Simulation summary

Crystal	Space group	Case	Functional	Remark	Result
wurtzite AlN doped with 33.3% La on the cation sites	-	film orientation (0001), 0% biaxial strain, Al32La16N48 simulation cell, one quasi-random structure	r2SCAN+rVV10	-	mean Born effective charge of Al (perpendicular to c) 2.64 e; mean Born effective charge of Al (along c) 2.75 e; mean Born effective charge of La (perpendicular to c) 3.86 e; mean Born effective charge of La (along c) 3.92 e; mean Born effective charge of N (perpendicular to c) -3.05 e; mean Born effective charge of N (along c) -3.14 e
scission of a ring bond in cyclo[C(CH3)(NCH3)N(CH3)Si]*, yielding SiC(CH3)(NCH3)2*, on Ru(10-11)	-	-	rev-vdW-DF2	this method missed its lab check; a pose with a barely broken bond is lower; only an estimate, as no saddle converged; further bonds break past the saddle	activation barrier from the adsorbed reactant 2.20 eV
amorphous InGaZnO4 quenched at 3 K/ps	-	O atom (bonded to 2 In and 2 Zn at 2.03 to 2.14 Å), quenched, defect-free, sample ID 1	r2SCAN	such values missed their lab check; a learned potential made the glass; the sign means little, as η is near 1	quadrupole coupling C_Q of ¹⁷O 1.43 MHz; field-gradient asymmetry η 0.98
thermal ALD of Rh on Rh(111) from [RhCl(PF3)2]2, then O3	-	doses: 10 Pa for 2 s then 100 Pa for 10 s, with 5 s purges	a mean-field microkinetic model on optB88-vdW//rev-vdW-DF2 (worse than guessing on published processes)	this model missed its lab check; no growth of Rh, with solid RhO2 favoured; that may be false, as this functional puts deposition too far uphill	net Rh growth per cycle (200 °C) 0.00 atoms/nm²; net Rh growth per cycle (300 °C) 0.00 atoms/nm²; net Rh growth per cycle (400 °C) 0.00 atoms/nm²
tetragonal AlPt3	P4/mbm	r2SCAN-optimized geometry	HSE06	-	product ρλ of resistivity and mean free path (constant mean free path, along a) 12.7 ×10⁻¹⁶ Ω m²; product ρλ of resistivity and mean free path (constant mean free path, along c) 19.3 ×10⁻¹⁶ Ω m²; product ρλ of resistivity and mean free path (constant mean free path, from the conductivity's mean over directions) 14.4 ×10⁻¹⁶ Ω m²
Si adatom on Si-terminated A15 Mo3Si(110)	-	ideal surface with the energetically preferred termination	RPBE	not checked against measurements; uses lower magnetic states in which it wasn't relaxed	effective formation energy (against the bulk, stoichiometric crystal at 300 °C) 0.37 eV
Zr4NiP	P4/mcc	r2SCAN structure	r2SCAN + spin-orbit coupling + Boltzmann transport with a constant mean free path	the same calculation in r2SCAN missed its lab check	ordinary weak-field Hall coefficient at 295 K (negative if electron-like) (field along a) 4.50 ×10⁻¹⁰ m³/C; ordinary weak-field Hall coefficient at 295 K (negative if electron-like) (field along c) -4.68 ×10⁻¹⁰ m³/C; ordinary weak-field Hall coefficient at 295 K (negative if electron-like) (averaged over directions) 1.44 ×10⁻¹⁰ m³/C
the reaction HCl* → Cl* + H* on Si-terminated tetragonal MoSi2(112) precovered with 3.2 CH per nm²	-	1.24 nm² cell	harmonic transition-state theory on optB88-vdW//rev-vdW-DF2	the same calculation in rev-vdW-DF2 missed its lab check on clean surfaces' barriers	log10 of the forward rate constant in s⁻¹ (200 °C) 11.9; log10 of the forward rate constant in s⁻¹ (300 °C) 11.8; log10 of the forward rate constant in s⁻¹ (400 °C) 11.8; log10 of the backward rate constant in s⁻¹ (300 °C, per site at unit coverages) -5.9
Nb	Im-3m	freestanding NW (wire axis ∥ [111], D = 0.49 nm), 3-atom repeat unit	r2SCAN	this method missed its lab check on elements' work functions; magnetic here, unlike the bulk, perhaps spuriously	work function 3.88 eV
one niobium atom on an unsupported, defect-free monolayer of 1H-TaS2	-	-	RPBE on rev-vdW-DF2 geometries	the same calculation in r2SCAN+rVV10 missed its lab check	binding energy (at its deepest site, against the free atom, positive if bound) 5.81 eV; energy relative to the free atom (at the transition state for passing through) -2.82 eV
Mo3P	I-42m	-	rev-vdW-DF2	not checked against measurements	formation energy (from solid Mo and black phosphorus) -0.35 eV per atom
atomic F adsorbed on Si-terminated IrSi(011) (axes b < a < c) precovered with 5.7 F per nm²	-	1.57 nm² cell	rev-vdW-DF2	the surface itself rearranges; an adsorbed state may be short-lived	shortest bond from adsorbate F to surface Si 1.61 Å
reaction Ni(iPr-amd)2* → Ni(CH3CH(CH2)NC(CH3)NCH(CH3)CH3)(iPr-amd)* + H* on Al/Ni-terminated NiAl(110) precovered with 21.9 Ni per nm²	-	1.64 nm² cell, iPr-amd: N,N'-diisopropylacetamidinate	RPBE//rev-vdW-DF2	may include the slab's own magnetism; the barrier may be far too high, as the path may not begin at the reactant's lowest pose	activation barrier from the adsorbed reactant 1.28 eV
beta-Si3N4	P6_3/m	rhenium atom occupying a silicon lattice site, total magnetization (μB): 2 for q = +1, 1 for q = 0	r2SCAN	-	mass-weighted displacement ΔQ between the charge states (+1/0) 1.75 amu^½ Å; largest displacement of an atom between the charge states (+1/0) 0.11 Å
cassiterite (SnO2)	-	aluminum atom occupying a tin lattice site, charge -1, atom: Sn with 6 O at 2.05 to 2.10 Å, 3.1 Å from the defect	r2SCAN	-	Bader charge of Sn (ground state) 2.56 e; change in the Bader charge of Sn (from the perfect crystal) -0.02 e
an adlayer of CH3O on Co/Si-terminated CoSi(100)	-	1.17 nm² cell	RPBE//rev-vdW-DF2	not checked against measurements; the surface itself rearranges; at best metastable in rev-vdW-DF2; may be far too high, as forms that rebuild the surface were set aside	mean formation energy per adsorbate (12.8 per nm², against CH4(g), H2O(g) and H2(g)) 2.46 eV